DFT results

Task: estimate the r2SCAN result for La2SnSe (space group R-3m).
Answer: volume 32.5 Å³/atom